Calculated properties

With PET-OMAD-S (machine-learned potential), we obtain for TaAg in P4/nmm, no. 129 (in the ZrAg lattice) (remark: without LO-TO splitting) a top zone-centre optical mode of 138 cm⁻¹. Calculations on BaPO3 in P21/c with PBEsol yield a theoretical bandgap energy of 5.18 eV. Calculations on PdCo$_2$Si$_6$ in Immm, no. 71 with PBEsol yield a theoretical bandgap energy of 0.00 eV. With LCBOP (force field), we obtain for a two-dimensional (2D) nanosheet of C (uniaxially strained by +3% along a shortest lattice vector, transverse dimensions unchanged) a lowest ω$_{opt}$(Γ) (< 0 if imaginary) of 828.6 cm⁻¹.